Computed values

an Al1 O4 W1(010) slab [Cmmm] (10.0 Å film) was studied in DFT (PBEsol), where its work function φ equals 5.1 eV. As2 Mg2 Y1 [P-3m1] was studied in HSEsol, where its calculated bandgap energy equals 0.0 eV.